Simulation summary

formula	space group	functional	elastic constant C44 [GPa]	Poisson's ratio (Hill average)	Vickers hardness (empirical estimate) [GPa]	longitudinal speed of sound in a polycrystal [km/s]	transverse speed of sound in a polycrystal [km/s]	elastic Debye temperature [K]
In2SbAs	P-4m2, #115	r²SCAN	31.66	0.289	3.655	3.829	2.085	218.6